First-principles data

aqueous [MoO2(C6H5O3)(OH)(H2O)], distorted octahedral, singlet, ligand bound by 1 carbonyl O and 1 phenolic O; ligand, in any protonation state: maltolate; B3LYP-D4/C-PCM with no outer waters; highest vibrational wavenumber in the harmonic approximation: 3828 cm⁻¹
amorphous In-Ga-Zn oxide (In:Ga:Zn = 5:1:6), O atom (neighbours Zn at 1.95 Å (which has 4 O), Zn at 2.03 Å (4 O), Zn at 2.10 Å (4 O), In at 2.12 Å (4 O); 2.12 Å from the defect) at an O vacancy (charge +2; the missing O was bonded to 2 In and 2 Zn; nearest metals Zn at 2.0 Å, Zn at 2.4 Å, In at 2.4 Å, In at 2.7 Å and Zn at 3.0 Å); r2SCAN ΔSCF (remark: not checked against measurements; a learned potential made the glass; without the cell's charged background, about 0.2 eV higher per unit of positive charge); O 1s core-level shift (CLS) from the mean O binding energy in the pristine film: 0.36 eV
zincblende gallium arsenide, (O_As + H_i) complex, most stable geometry for each charge state; HSE; relaxation volume in charge state 0: -12.9 Å3; dE_f/dε for biaxial strain in the (001) plane, tension positive, q = 0: 67 meV/%; strain derivative of the defect formation energy for uniaxial stress along [110] (tensile strain positive), charge state 0, minimum over defect orientations: -30 meV/%; maximum ∂E_form/∂ε over orientations, uniaxial tension along [110] with lateral relaxation, charge state 0: 96 meV/%
InGaZnO4 (P2/m), interstitial F next to interstitial F, Ga and Zn ordered in rows, charge -1, spin 1/2, about Cs symmetry, nucleus: In with 6 O at 2.14 to 2.24 Å, 3.12 Å from the atom with the most spin; HSE (remark: this charge is never the stable one; the isotropic part lacks core polarization); ¹¹⁵In isotropic hyperfine constant: -17.4 MHz; ¹¹⁵In dipolar hyperfine coupling T (A∥ = A_iso + 2T): -0.62 MHz
Pca2₁ HfO2 with 6.25% Co on cation sites, compensated by vacancies on 3.12% of O sites, 0 GPa, Hf30Co2O62 quasirandom supercell, single configuration, single domain, 1-axis on the long axis, 3-axis on the polarization vector as defined from cubic fluorite; GGA-PBEsol (remark: not checked against measurements); elastic constant C44: 78 GPa; elastic constant C55: 74 GPa; elastic constant C66: 110 GPa
hafnium nitride (Fm-3m, No. 225), oxygen atoms randomly occupying nitrogen lattice sites, c = 12.0/100 per lattice site, or 24% relative to N sites only; r2SCAN on PBEsol geometries; rough proportion of the projected density of states (PDOS) at the Fermi energy due to hafnium: 84 %; rough proportion of the projected density of states (PDOS) at the Fermi energy due to nitrogen: 12 %; rough proportion of the projected density of states (PDOS) at the Fermi energy due to oxygen: 4 %
the reaction TiI3* → TiI2* + I* on Al-terminated Al3Ti(110); r2SCAN+rVV10//rev-vdW-DF2 (remark: the same calculation in rev-vdW-DF2 missed its lab check); transition-state energy relative to the adsorbed reactant: 0.30 eV
missing O atom near the interface of an Al2O3 film on Al0.25Ga0.75N(0001), 3.6 Å deep in a-Al2O3 on Ga-face Al0.25Ga0.75N (0001), interface 1, 3 Al neighbours; HSE (remark: one site in one model; includes a wider rearrangement of the stack; not converged with the cell's size; a lower structure may be missing; this method missed its lab check); defect effective U parameter centered on charge state +1: -0.07 eV
monoclinic hafnium oxide (P21/c, No. 14), Co_Hf, charge -2, spin 3/2, about C1 symmetry, nucleus: Co with 6 O at 2.06 to 2.29 Å, part of the defect and with the most spin; PBEsol on HSE06 geometries (remark: not checked against measurements); e²Qq/h (⁵⁹Co): 74.2 MHz
P_Si + H near the SiO2/Si(001) interface, 3.7 angstroms inside the silicon from interface 1; TASK (remark: one site in one model; a metastable level in HSE06; its depth differs with its charge; the same calculation in HSE06 missed its lab check); Et − Ev (+2/+1), Si: 0.02 eV
cleavage of cyclo[CH(SiCl2)CHCHCHCH]* to C5H5* and SiCl2* over Si-terminated RhSi(011) (MnP-type cell with b < a < c); RPBE//rev-vdW-DF2 (remark: not checked against measurements); energy change of the surface reaction, each species adsorbed on its own: 0.20 eV
Σ27 (115)[1-10] symmetric tilt grain boundary in bcc W; RPBE (remark: not checked against measurements); separation energy: 4.64 J/m^2
gaseous NbFCl3, name: trichlorofluoroniobium; PBE0-D3(BJ)//ωB97X-D3(BJ) (remark: not checked against measurements); vertical IE: 8.21 eV; adiabatic ionisation energy: 7.88 eV; EA (vertical): 1.82 eV; EA (adiabatic): 2.28 eV; anion vertical electron detachment energy (VEDE): 2.75 eV
clean (111) surface of copper, reaction benzotriazole → C6H4N3* + H* (by C-H scission), 10 Pa gas pressure, 0.88 nm² cell; transition-state theory on rev-vdW-DF2//r2SCAN+rVV10 (remark: this method missed its lab check on sticking probabilities; with estimated vibrations); log10(k/s⁻¹) from the adsorbed state at 250 °C: 3.6
AlOs (Pm-3m, No. 221), chlorine trapped by the aluminum vacancy, Cl coordinated by 4 Al and 3 Os, one Os displaced from its lattice site onto the Al sublattice; r²SCAN (remark: rough, from a coarse k-mesh); relaxation volume: 8.3 Å3
amorphous In-Ga-Zn oxide (In:Ga:Zn = 4:1:1), Ga atom (bonded to 5 O at 1.83 to 2.08 Å), defect-free, quenched sample 3; LAK on r2SCAN geometries (remark: such values missed their lab check; a learned potential made the glass); nuclear quadrupole coupling constant C_Q of ⁷¹Ga: 13.1 MHz
TaCl5/Si(111):CH3, with each top-layer Si bonded to a single CH3, molecular adsorption, coverage 0.87 nm⁻²; RPBE-D3//r2SCAN+rVV10 (remark: not checked against measurements; the gap nearly closes, so it's sensitive to the cell and method); ΔE_ads (negative means binding): -0.39 eV
Si4O5N2/Si(001) interface, Si atom (bonded to 1 O at 1.67 Å, 1 N at 1.78 Å and 2 Si at 2.37 to 2.40 Å; 0.7 Å into the Si from the interface) in a stack; HSE06 ΔSCF (remark: atoms' shifts narrowly missed their lab check; one small model of the interface; the frozen core made Si's shifts 12% too large in test molecules); Si 2p XPS peak shift towards higher binding energy from the average position inside the elemental silicon: 1.86 eV
splitting of chemisorbed CH3N(CH3)CH2CH(CH2)O into adsorbed CH3N(CH3)CH2CHCH2 and an oxygen adatom on Al-terminated θ-CuAl2(001); harmonic transition-state theory on RPBE//rev-vdW-DF2 (remark: the surface itself rearranges); log₁₀ of the forward rate constant kf (s⁻¹) at 200 °C: 9.5; log₁₀ of the forward rate constant kf (s⁻¹) at 300 °C: 10.2; log₁₀ of the forward rate constant kf (s⁻¹) at 400 °C: 10.7
the gas-phase reaction Al(Me-amd)(CH3)2 → Al(CH3NC(CH2)NCH3)(CH3) + CH4, Me-amd: N,N'-dimethylacetamidinate; transition-state theory on ωB97M(2)//PBE0-D3(BJ) with Lindemann falloff (remark: the same calculation in ωB97M-V missed its lab check on main-group rates); log10 k (s⁻¹) at 300 °C in 100 Pa N2: -12.2
Si32P4O74 model of phosphosilicate glass with one phosphorus atom per eight silicon atoms, reaction P-O + H2 → P-H + H-O of one molecule with one P-O bond, average of 3 typical bonds; rev-vdW-DF2 on r2SCAN+rVV10 geometries (remark: the same calculation in r2SCAN+rVV10 missed its lab check on reaction energies; the glass is a bond-switching model); ΔEr with respect to the isolated gas molecule and the empty glass host (exothermic if < 0): 0.48 eV
the reaction SiClF2* → SiClF* + F* on Si-terminated tetragonal WSi2(112); RPBE//rev-vdW-DF2 (remark: the surface itself rearranges); transition-state energy relative to the adsorbed reactant: 0.65 eV
greenockite (cadmium sulfide), Sb_Cd; G₀W₀@r2SCAN + r2SCAN+rVV10 relaxation energies (remark: a charge may not be stable; an unsure finite-size correction; not converged with the cell's size; not checked against measurements); E(3+/2+) - E_VBM: 0.30 eV
gaseous SiCl3I⁻, doublet, anion of: trichloroiodosilane; ωB97X-D3(BJ); maximum Hirshfeld spin population on a single Cl atom: 0.15; unpaired spin population on iodine from Hirshfeld analysis: 0.34
F-43m GaAs containing 8.1×10²⁰ cm⁻³ of S_As defects (3.7% of As sites), without spin-orbit coupling, periodic arrangement of neutral dopant atoms, undoped bulk r2SCAN cell dimensions; TASK on r2SCAN geometries (remark: not checked against measurements; the Fermi level is uncertain; the sampled k-points may miss some valleys); EF − EC: 0.825 eV
gaseous tetramethoxotin (Sn(OMe)4), C atom (bonded to 3 H and O; one of 4 alike), molecule in isolation; r2SCAN ΔSCF on r2SCAN+rVV10 geometries; C 1s photoelectron peak position on a vacuum-referenced binding-energy scale calibrated with one experimental line: 292.08 eV; ΔEB(C 1s) relative to C bound to 4 H in CH4(g): 1.24 eV; C 1s binding-energy shift excluding final-state relaxation, relative to C coordinated to 4 H in gaseous CH4: 1.78 eV; C 1s final-state shift (screening part only) vs. C bonded to 4 H in CH4(g): -0.54 eV
I atom transfer from adsorbed SiIN(CH3)2 to the Si-terminated Mo3Si(110) surface, leaving SiN(CH3)2*; harmonic transition-state theory on rev-vdW-DF2 (remark: this method missed its lab check on barriers); log₁₀ of the forward rate constant kf (s⁻¹) at 200 °C: 12.1; log₁₀ of the forward rate constant kf (s⁻¹) at 300 °C: 12.5; log₁₀ of the forward rate constant kf (s⁻¹) at 400 °C: 12.9; log10 of the reverse reaction rate per site in s⁻¹ at unit coverages and 300 °C: 11.4
vanadium disilicide (P6222, No. 180), (10-11) surface plane, outer planes as cut: VSi/V/VSi/Si at depths of 0.0/0.6/1.1/1.7 Å; rev-vdW-DF2 (remark: not checked against measurements); surface energy per unit area (at mid-range chemical potentials): 2.88 J/m^2; surface energy per unit area (Si-poor limit): 2.74 J/m^2; surface energy per unit area (Si-rich limit): 3.03 J/m^2
bond scission in a free FeH(CO)4 molecule to form FeH(CO)3 and CO; ωB97M-V//ωB97X-D3(BJ) (remark: not checked against measurements); bond dissociation energy (BDE) at 0 K: 1.19 eV
gaseous Co(SiCl3)(CO)3, name: tricarbonyl(trichlorosilyl)cobalt; binary-encounter-Bethe (BEB) theory on Hartree-Fock orbitals with an ωB97M-V threshold (remark: not checked against measurements; its ionization threshold is unsure; Hartree-Fock's electronic state may differ from DFT's); total cross section for ionization by electron impact at 70 eV: 20.5 Å²; total cross section for ionization by electron impact at 100 eV: 20.7 Å²; total cross section for ionization by electron impact at 200 eV: 17.6 Å²; total cross section for ionization by electron impact at 500 eV: 11.0 Å²; total cross section for ionization by electron impact at 1000 eV: 6.83 Å²
asymmetric 41.0° grain boundary (1 -11 7)/(3 -3 1) (Σ57) in L12 Al3Sc; RPBE (remark: not checked against measurements); EGB: 1 J/m^2
H_fcc/Ru(0001) at θ_H = 1, C atom (in C6H16N, which has no bond to the surface; bonded to 2 H, N and C; one of 3 alike) of reacted NEt3 (turned into C6H16N (with H from the slab, with no bond to the surface)), θ = 0.99 nm⁻²; RPBE ΔSCF on r2SCAN+rVV10 geometries (remark: not checked against measurements; other products may be lower; the hole is probably overscreened in this small cell; a charge-transfer final state, so the main line may lie higher); core-level C 1s binding-energy shift (relative to C bonded to 2 H, N and C in gaseous NEt3, after adding the adsorbate-free surface's work function): 1.52 eV